With DD-PBE0, we obtain for oxygen vacancy in amorphous indium–gallium–zinc oxide (In:Ga:Zn atomic ratio 4:2:3) (remark: a learned potential made the glass; not checked against measurements) a σ(Em,min) over sites, single vacancy hop, q = +2 of 0.28 eV.
Calculations on the V_O+H complex in a-SnZnO with Sn:Zn = 1:1 with DD-PBE0 (remark: a learned potential made the glass; not checked against measurements; in r2SCAN it would probably ionise first at some sites) yield a σ over sites of the lowest single-hop barrier for metal-bonded H to hydroxyl, charge +1 of 0.38 eV.
Calculations on interstitial H in non-crystalline In-Ge oxide of metal ratio In:Ge = 5:1 with HSE06 (relaxed in HSE06) (remark: a learned potential made the glass; not checked against measurements; only 5 of 18 sites gave a value; in r2SCAN it would probably ionise first at some sites) yield a σ over sites of the lowest single-hop barrier for metal-bonded H to hydroxyl, charge -1 of 0.27 eV.
Calculations on H_i in a-In-Si-Zn-O (In:Si:Zn = 3:1:2) with HSE06 (relaxed in HSE06) (remark: a learned potential made the glass; not checked against measurements; in r2SCAN it would probably ionise first at some sites) yield a SD over sites of the lowest one-hop barrier, H moving among the metal atoms, q = -1 of 0.47 eV.
Calculations on H_i in a-In-Ga-Sn-O (In:Ga:Sn = 4:1:1) with HSE06 (relaxed in HSE06) (remark: a learned potential made the glass; not checked against measurements; in r2SCAN it would probably ionise first at most sites) yield a SD over sites of the lowest one-hop barrier, H moving among the metal atoms, q = -1 of 0.40 eV.
Calculations on Cl on O's site in amorphous InGaZnO4 of low density (5.24 g/cm³) with hybrid DFT (HSE06) (remark: a learned potential made the glass; not checked against measurements; only 4 of 8 sites gave a value; a lower hop is often missed; one hop doesn't show how mobile it is; the sites that gave a value needn't be typical) yield a SD of the lowest hop barrier over sites, Cl hopping at charge +1 of 0.92 eV.
Calculations on F_i in a-In-Ga-Zn-O (In:Ga:Zn = 10:1:1) with hybrid DFT (HSE06) (remark: a learned potential made the glass; not checked against measurements; a lower hop is often missed; one hop doesn't show how mobile it is; the sites that gave a value needn't be typical) yield a SD of the lowest hop barrier over sites, F hopping at charge -1 of 0.51 eV.